At the transition-state theory on r²SCAN+rVV10 level, dichlorobis(cyclopentadienyl)hafnium adsorbed on a full inhibitor layer of aniline (bound by aniline → C6H6N* + ½ H2; 2.7 per nm²), less one molecule per cell, on clean W(110) surface (supercell area of 1.48 nm²) (remark: not checked against measurements; with estimated vibrations) shows an Arrhenius activation energy for molecular desorption (250 °C) of 1.56 eV, a log₁₀ of the Arrhenius prefactor for desorption of the intact molecule, in s⁻¹, at 250 °C of 18.8, a base-10 logarithm of the rate constant for desorption of the intact molecule in s⁻¹ at 150 °C of 0.1, a base-10 logarithm of the rate constant for desorption of the intact molecule in s⁻¹ at 250 °C of 3.7 and a base-10 logarithm of the rate constant for desorption of the intact molecule in s⁻¹ at 350 °C of 6.1.
According to transition-state theory on HSE06-D3(BJ)//r²SCAN+rVV10, the reaction MoCl5 → MoCl4* + Cl* at a full inhibitor layer of (dimethylamino)trimethylsilane (bound by SiMe3(NMe2) + F* → C2H6N* + SiC3H9F; 2.5 per nm²) on amorphous HfO₂ bearing 6.7 fluorine atoms per square nanometer (surface cell area 1.19 nm², p = 10 Pa) (remark: not checked against measurements; one patch of a glass that a learned potential made; the slab has a lower form; with estimated vibrations) has a log10 of the rate constant from the adsorbed state in s⁻¹ at 400 °C of 4.7.
At the optB88-vdW//r²SCAN+rVV10 level, the reaction O-[C3H9Si]* + Al(iBu)3 → O-Al(iBu)2* + [C3H9Si]iBu (Al(iBu)3 = triisobutylaluminium) at a full inhibitor layer of (dimethylamino)trimethylsilane (bound by SiMe3(NMe2) + H* → SiC3H9* + C2H7N; 0.7 per nm²) on methylated amorphous SiO2 (a model of SiOCH), with 2.8 Si-CH3 and 1.4 OH per nm² (1.45 nm² cell) (remark: not checked against measurements; one patch of a glass that a learned potential made; the slab may have a lower form) shows a transition-state level, with the zero of energy at the separated reactants of 0.78 eV, an activation energy Ea referenced to the adsorbed state of 1.99 eV, an energy change of reaction from isolated reactants to adsorbed products of -1.56 eV and an overall energy change of reaction from isolated reactants to isolated products of -0.80 eV.
At the r²SCAN+rVV10 level, tricarbonyl(trimethylenemethane)ruthenium adsorbed on a full inhibitor layer of 1,2-ethanedithiol (bound by ethanedithiol → C2H5S2* + ½ H2; 3.2 per nm²), less one molecule per cell, on clean Ru(0001) surface (supercell area of 1.57 nm²) (remark: the inhibitors move aside, over an unknown barrier) shows a nearest-neighbour distance from the molecule's C to surface Ru of 2.07 Å, a Ru height of the precursor above the pristine layer's top heavy atom of -1.1 Å and a net molecular charge in the adsorbed state (Bader partitioning) of -1.70 e.